Simulation summary

Crystal & Symmetry & Theory & Remark & E_f [eV atom⁻¹] & observed \\
\hline
tetragonal Hf2LaKS6 & No. 123 & PBEsol & - & -1.64 & - \\
tetragonal In6La & No. 125 & MACE-MPA-0 (machine-learned potential) & - & -0.22 & - \\
ε-Fe3N & - & PBE & doubtful & -0.03 & - \\
cubic GaScO3 & No. 221 & PBEsol & - & -2.16 & - \\
Sm3MnGaS7 & P63 & PBE & - & -1.84 & - \\
orthorhombic MoTiSi4 & No. 38 & PET-OMat-S (machine-learned potential) & doubtful: it relaxed to a cell whose proportions differ from the given one's by over 8% & -0.36 & - \\
AlNbO4 & Pbcn & LDA & doubtful: it includes the strain energy of another functional's geometry & -3.25 & - \\
B2 RuSi & - & TPSS & - & -0.71 & RuSi (phase not stated): formation enthalpy = -67 kJ/mol (298 K) \\
MgCuZnO3 & P3m1 & PBE & doubtful: it includes the strain energy of another functional's geometry & -1.46 & - \\
trigonal Sn3N4 & No. 159 & PBE+D3(BJ) & doubtful: it includes the strain energy of another functional's geometry & 0.34 & - \\
tetragonal SnTi2BaO6 & No. 123 & MACE-MPA-0+D3(BJ) (machine-learned potential) & - & -2.86 & - \\
tetragonal Nb2SrBaO6 & No. 123 & r2SCAN & - & -3.16 & - \\